Formula	Symmetry	Method	Average interband ε₂ between 800 and 2500 nm
Sc4Sb2AsS	P2/m	r²SCAN	9.1
CaNi2GeP	I4mm	r²SCAN	21
Rh2FeAl	P4/mmm	r²SCAN	32
VMn2Ru3	P4/mmm	r²SCAN	52
MgRhPt3	Cmcm	r²SCAN	63
HfZrNi4Ga2	P-6m2	r²SCAN	23
Sc2Ni3Si4	Cmce	r²SCAN	36
La2Ir3PdGa4	P-4m2	r²SCAN	41
BaRuGe3	I4mm	r²SCAN	41
La2PdAu3Sn2	P3m1	r²SCAN	29
Ta3W	R-3m	r²SCAN	12
SrPt3Cu2	P6/mmm	r²SCAN	30
Pd15AuSn4	P4/mmm	r²SCAN	56
Nb4V2Si5	Ibam	r²SCAN	41
ScNbPt6	P4/mmm	r²SCAN	29
CaCu2Ge2	I4/mmm	r²SCAN	14